Calculated properties

Formula, Space group, System, Method, Remark, Result
BaPdZn2, R3m, "(11-20) surface, 4.4 Å film", hybrid DFT (HSE06), doubtful: it includes the strain energy of another functional's geometry, surface energy 0.7 J/m2
CdZn2Se2Te, P3m1, "(11-20) surface, 6.3 Å film", DFT (r2SCAN), -, electron affinity 3.7 eV